Calculated properties

## (10-10) surface of GaN with one NH$_{2}$ group bound to each outermost gallium atom and one hydrogen atom to each outermost nitrogen atom, surface Ga atom (bonded to 3 N, and to O of the adsorbate; 1.8 Å below the adsorbate-free surface's top heavy atom) beside reacted atomic O (turned into H2NO (with NH2 from the slab, on Ga)), coverage 1.01 per nm²
r²SCAN ΔSCF on r²SCAN+rVV10 geometries results
remark: its lab check passed, but had no case like this; other products may be lower
Ga 2p3/2 BE shift from the substrate signal: 0.19 eV
ΔBE_initial(Ga 2p3/2) vs. substrate peak: -0.12 eV
final-state component of the Ga 2p3/2 CLS (referenced to the substrate line): 0.31 eV

## clean (010) surface of β-Ga$_{2}$O$_{3}$, surface Ga atom (bonded to 3 O, and to I of the adsorbate; 0.2 Å above the adsorbate-free surface's top heavy atom) beside reacted SiH2I2 (split into SiH2 (on O) and 2 × I (on Ga)), coverage 0.73 per nm²
PBEsol ΔSCF on r²SCAN+rVV10 geometries results
remark: its lab check passed, but had no case like this; the surface is metastable, as it has a lower form; other products may be lower
Ga 2p3/2 BE shift from the substrate signal: -0.21 eV